| formula | symmetry | functional | remark | result |
|---|---|---|---|---|
| Cd1 Hg1 Mg2 Se5 Zn1 | Cm | DFT (LDA) | - | enthalpy of formation -0.7 eV atom⁻¹ |
| NiAu3 | P4/mmm | DFT-HSE06 | without LO-TO splitting | highest Γ-point phonon frequency 209 cm⁻¹ |
| KPbSb | P63mc | DFT-r2SCAN | - | enthalpy of formation -0.4 eV atom⁻¹ |
| Zn4SeTe3 | I-42m | PET-OMAD-S (machine-learned potential) | - | atomic volume 27 Å3/atom |